DFT results

The (100) surface of CuInSiS4 in I-4 (ending in half a plane of S over S, from the bulk band edges) was studied in r2SCAN, where its ionization potential (IP) equals 6.46 eV.

The (001) surface of MnIn₂Zr₂S₆ in No. 12 (top layer half a plane of In, then 3 S, from the bulk band edges) was studied in HSE06, where its ionization potential (IP) equals 4.46 eV.

Within HSE06, the (001) surface of Be₂SnGeP₄ in No. 82 (top layer half a plane of P, then BeSn, from the bulk band edges) is found to have an ionization potential (IP) of 4.76 eV.

The (101) surface of ordered GaSb₀.₇₅As₀.₂₅ in No. 121 (top layer half a plane of As, then Ga, from the bulk band edges) was studied in r²SCAN+rVV10, where its ionization potential (IP) equals 4.68 eV.